Simulation summary

VPt3 (space group P63/mmc) was studied in r²SCAN, where its near-Fermi-level density of states (DOS, window half-width ≈ 0.2 eV) equals 0.870 states/eV per atom, its spin polarization around the Fermi energy equals 50.68 % and its max. atomic spin moment ms equals 1.232 μ_B. In experiments on VPt3 (phase not stated), the ordered moment is 1 μB (for V, 1.7 K, atomically ordered).

Within TASK, a neutral missing La atom (v_La) in CaLa2O4 (space group No. 227) (28-atom cell) is found to have a net μ_spin per cell of 3.001 μ_B and a max. atomic spin moment ms of 0.530 μ_B.

Within r2SCAN+D3(BJ), ZrAuGa (space group Pnma) is found to have a computed band gap Eg of 0.00 eV.

The (11-20) surface of TiTaCN (space group R3m) (7.7 Å film) was studied in HSE06, where its computed band gap Eg equals 0.00 eV.

A (11-20)-oriented surface of Hf2NiCu3Al2 (space group No. 156) (4.1 Å film) was studied in HSE06, where its near-Fermi-level density of states (DOS, window half-width ≈ 0.2 eV) equals 0.484 states/eV per atom.

Within PBEsol, Ta substituting for Ti in Ti3Cu (space group Pm-3m) (1 in 24) is found to have a near-Fermi-level density of states (DOS, window half-width ≈ 0.4 eV) of 1.424 states/eV per atom.

Within HSE06, a (11-20)-oriented surface of Hf2S (space group No. 194) (5.0 Å film) is found to have a near-Fermi-level density of states (DOS, window half-width ≈ 0.2 eV) of 0.601 states/eV per atom.

Ga5N3SeS2 (space group No. 25) was studied in PET-OMAD-S (machine-learned potential), where its isotropic shear modulus μ (Hill approximation) equals 58.00 GPa, its aggregate Young's modulus Y (VRH) equals 145.2 GPa, its Γ-point frequency of the computational cell's topmost phonon branch equals 609.0 cm-1, its alloy formation enthalpy from the Pmm2 parent compounds Ga5N3Se3 and Ga5N3S3 equals -17.41 meV/atom, its Voigt-Reuss-Hill Poisson ratio ν_VRH equals 0.252 and its longitudinal sound velocity vl (polycrystalline) equals 5.763 km/s.

A (100)-oriented surface of RhPt8Pd2 (space group No. 12) (6.8 Å film) was studied in HSE12s (remark: doubtful: it includes the strain energy of another functional's geometry), where its surface energy σ equals 1.69 J/m².

Within BLYP, Cu incorporated on the Ir sublattice (Cu_Ir) in CoIrSi4 (space group No. 123) (1 in 4) is found to have a near-Fermi-level density of states (DOS, window half-width ≈ 0.4 eV) of 0.286 states/eV per atom.

Within HSE06, a neutral missing As atom (v_As) in La2AsTe (space group No. 166) (28-atom cell, from the pure elements) (remark: doubtful: it includes the strain energy of another functional's geometry) is found to have a ΔEf of 4.37 eV.

Within PET-MAD-S 1.6 (machine-learned potential), Sc3AuIn2 (space group No. 123) is found to have an atomic volume of 21.4 Å³/atom.

A neutral missing La atom (v_La) (next to 3 Au, 2 Ir and 1 Pd) in La8Ir3PdAu4 (space group No. 166) (32-atom cell) was studied in PBEsol, where its near-Fermi-level density of states (DOS, window half-width ≈ 0.4 eV) equals 0.608 states/eV per atom.

Ru incorporated on the Mg sublattice (Ru_Mg) in chalcopyrite MgSiP2 (space group No. 122) (1 in 10) was studied in r²SCAN, where its energy of substitution equals 2.35 eV.

SnPbSi4Ge6 (space group No. 5) was studied in B3PW91 (remark: doubtful: it includes the strain energy of another functional's geometry), where its alloy formation enthalpy from the C2221 parent compounds SnSi2Ge3 and PbSi2Ge3 equals 0.845 meV/atom.

Within PBEsol, PbSn2S2Se (space group No. 36) is found to have a computed direct gap Eg,dir of 0.381 eV.

A (100)-oriented surface of Ir8Cu (space group No. 139) (12.1 Å film) was studied in PBEsol, where its surface energy σ equals 3.32 J/m².

Zn incorporated on the Ti sublattice (Zn_Ti) (6-fold site) in ε-TiO (1 in 18) was studied in r2SCAN+D3(BJ), where its near-Fermi-level density of states (DOS, window half-width ≈ 0.4 eV) equals 0.181 states/eV per atom.

Neutral antisite Nb on the vanadium sublattice (Nb_V) (next to 1 V) in Nb3V4Sn2 (space group No. 164) (36-atom cell, from the pure elements) was studied in r²SCAN (remark: doubtful: the cells may be in different spin or electronic states, so their differences needn't come from the stated change), where its ΔEf equals -1.78 eV.

A (010) thin film of Nb5Ni (about 13 Å thick ({110} on the underlying cubic axes), with Ta for the outermost Nb) was studied in MGGAC, where its E_vac − EF equals 4.81 eV.

Within SCAN+rVV10, Ag4Sn2Se5 (space group No. 166) is found to have a near-Fermi-level density of states (DOS, window half-width ≈ 0.4 eV) of 0.450 states/eV per atom.

Within LDA, V3Mo5N8 (space group No. 187) is found to have a near-Fermi-level density of states (DOS, window half-width ≈ 0.4 eV) of 0.436 states/eV per atom.

Within PBEsol, Co incorporated on the Pd sublattice (Co_Pd) (next to 8 Mg, 1 Ni and 5 Pd) in Mg5Pd4Ni (space group No. 123) (1 in 16) (remark: doubtful: it relaxed to a cell whose proportions differ from the given one's by over 8%) is found to have an energy of substitution of 2.01 eV.

C incorporated on the O sublattice (C_O) (next to 4 Gd) in pyrochlore Gd2Sn2O7 (1 in 28) was studied in PBEsol, where its energy of substitution equals 9.99 eV.